Simulation summary

| compound | space group | system | theory | electron work function [eV] |
|---|---|---|---|---|
| La3Zn2Al | - | (110) film, about 13 Å thick, with In for the outermost Al | DFT-r2SCAN | 3.01 |
| YNiAl2 | Cmmm | (100) surface, 10.4 Å film | TASK | 4.05 |
| InAlBP$_3$ | #44 | (010) facet, slab thickness = 7.4 Å | DFT (LDA) | 4.82 |
| TiWCr2N2 | P4mm | (110) surface, 4.1 Å film | DFT (LDA) | 4.37 |